Calculated properties

[DFT-r2SCAN] amorphous oxide of In and Ga in the atomic ratio 1:1, O atom (bonded to 3 In and 1 Ga; 3.32 Å from the defect) at an O vacancy holding two H (charge +2; as one H on metal and a hydroxyl; the missing O was bonded to 2 In and 2 Ga; nearest metals Ga at 2.0 Å, In at 2.3 Å, Ga at 2.3 Å, In at 3.0 Å and In at 3.3 Å) (remark: not checked against measurements; a learned potential made the glass; without the cell's charged background, about 0.2 eV higher per unit of positive charge; with the core hole its sign may differ): initial-state contribution to the O 1s binding energy shift from the average over O atoms in the defect-free film = 0.36 eV, change in the atom's initial-state O 1s binding energy on introducing the defect = 0.17 eV
[DFT-r2SCAN] amorphous In-Ga-Zn oxide (In:Ga:Zn = 4:1:1), O vacancy (charge +2) (remark: not checked against measurements; a learned potential made the glass; without the cell's charged background, about 0.2 eV higher per unit of positive charge; with the core hole its sign may differ; some sites include a lasting rearrangement of the glass): average over 31 defect sites of the mean initial-state O 1s core-level binding-energy shift of O atoms within 4 Å of the defect, relative to the same atoms without the defect = 0.21 eV, O 1s core-level shift ΔEB in the initial-state approximation, averaged over all O within 4 Å of the defect and referenced to those atoms without the defect (lowest value among 31 sites) = -0.04 eV, defect-induced change in the average initial-state 1s binding energy of the same oxygen atoms within 4 Å of the defect (maximum across 31 sites) = 0.52 eV